Calculated properties

Q: What does a mean-field microkinetic model on rev-vdW-DF2 (worse than guessing on published processes) give for thermal ALD growth of Mo on the Mo(110) surface by alternating (C5H5)2MoH2 and H2O pulses (doses: 10 Pa for 2 s then 100 Pa for 10 s, with 5 s purges) (remark: this model missed its lab check; the model has no sink for the precursor's carbon, so any that stays limits growth; saturation is unsure, as dense layers rebuild the surface; self-limited growth, with solid MoC favoured)?
A: The net Mo growth per cycle (400 °C) is 0.36 atoms/nm².